DFT results

Task: estimate the PET-OMat-S (machine-learned potential) result for ScLuTa2O8 (P2) (+3% uniaxial strain along [001], other dimensions held).
Answer: E(ε) − E(0) 9.709 meV per atom and uniaxial stress (+ tensile, − compressive) 8.306 GPa

Q: What does r²SCAN give for Na6Fe2O5 (No. 136)?
A: The maximum site-projected spin moment is 3.470 μB.